{"compound": "Mg3CdS3Se", "space_group": "Cm", "method": "PET-OMAD-S (machine-learned potential)", "vt (polycrystal) [km/s]": 2.200, "θD^el [K]": 256.3}
{"compound": "Ti3Fe3Ir3InGa2", "space_group": "Imm2", "method": "MACE-MPA-0 (machine-learned potential)", "vt (polycrystal) [km/s]": 2.539, "θD^el [K]": 349.8}
{"compound": "Co2NiMgN", "space_group": "P4/mmm", "method": "DFT-PBEsol", "vt (polycrystal) [km/s]": 3.491, "θD^el [K]": 531.8}
{"compound": "GeHfO8Si2", "space_group": "Cmm2", "method": "DFT-PBEsol", "vt (polycrystal) [km/s]": 4.732, "θD^el [K]": 742.4}
{"compound": "Mo2Ru4Si5Ti", "space_group": "I4/mmm", "method": "SevenNet-0 (machine-learned potential)", "vt (polycrystal) [km/s]": 2.742, "θD^el [K]": 389.4}
{"compound": "Co3Ni2Ru", "space_group": "P3m1", "method": "DFT-PBEsol", "vt (polycrystal) [km/s]": 3.416, "θD^el [K]": 510.5}
{"compound": "CaOS3Sr3", "space_group": "P4/mmm", "method": "SG4", "vt (polycrystal) [km/s]": 3.273, "θD^el [K]": 375.1}
{"compound": "AgHg2GaSe2S2", "space_group": "Fmm2", "method": "DFT (LDA)", "vt (polycrystal) [km/s]": 1.604, "θD^el [K]": 186.4}